First-principles data

When Ti incorporated on the Cu sublattice in cuprite red copper oxide (each chemical potential set to the energy per atom of the pure element) is calculated with rev-vdW-DF2 with HSE06 band edges (remark: not checked against measurements), the formation energy with the Fermi level at midgap is -1.31 eV and the thermodynamically stable charge state at E$_{F}$ = E$_{VBM}$ + E$_{g}$/2 is 1 e. We ran HSE06 on Pt on Ta's site in B-Ta2O5 in C2/c (with the pure elements as reservoirs) (remark: a hybrid suits this metal reservoir poorly; not checked against measurements) and found that its formation energy with the Fermi level at midgap is 9.37 eV, its thermodynamically stable charge state at E$_{F}$ = E$_{VBM}$ + E$_{g}$/2 is -1 e, its formation energy at the VBM for charge state +2 is 8.64 eV, its formation energy at the VBM for charge state 0 is 10.31 eV, its formation energy at the VBM for charge state -1 is 11.75 eV and its formation energy at the VBM for charge state -2 is 15.39 eV.